{"formula": "cubic Sr2Sb2O7 (strontium pyroantimonate)", "sg": "Fd-3m", "xc": "PBEsol", "bulk elastic modulus [GPa]": 139}
{"formula": "cubic Co2AuSe4", "sg": "Fd-3m", "xc": "r2SCAN+rVV10", "bulk elastic modulus [GPa]": 108}
{"formula": "orthorhombic YGe3", "sg": "Cmcm", "xc": "LDA", "bulk elastic modulus [GPa]": 89}
{"formula": "trigonal Sm6Ge2RuS14", "sg": "P3", "xc": "r2SCAN", "bulk elastic modulus [GPa]": 65}